{"formula": "Nb3Si2", "sg": "P4/mbm", "xc": "r2SCAN-L", "density of states within about 0.2 eV of the Fermi level [states/eV per atom]": 0.634}